DFT results

## Mo(110), with half a layer of O in threefold hollows (2×1), Mo atom (in ClMoO2; bonded to 2 O and Cl, and to O and Mo of the surface) of the adsorbed product of the step MoO2Cl2 → MoO2Cl* + Cl*, coverage 0.89 per nm²
PBEsol ΔSCF on r2SCAN+rVV10 geometries results
remark: its lab check passed, but had no case like this; the product may have lower forms; less sure for a transition metal in a compound
BE(Mo 3d5/2) relative to the Fermi edge with single-line experimental calibration: 229.38 eV
Mo 3d5/2 core-level shift with respect to the substrate line: 1.48 eV